Calculated properties

At the PBEsol level, InAl₃P₃As (space group Amm2, orthorhombic) shows a lowest zone-centre optic mode frequency (negative when imaginary) of 53.01 1/cm, a mean phonon thermal conductivity κ_ph at a temperature of 300 K of 24.39 W m⁻¹ K⁻¹ and an average κ_L at 300 K (isotopically pure) of 24.43 W m⁻¹ K⁻¹.
At the LDA level, NbRu₂Al (space group Fm-3m, cubic) shows a lowest zone-centre optic mode frequency (negative when imaginary) of 205.4 1/cm.